DFT (LDA) run on Rb2CsNbO4 (rubidium cesium niobium oxide) in Ama2 (remark: doubtful: it includes the strain energy of another functional's geometry) finished: ΔH_f = -2.47 eV per atom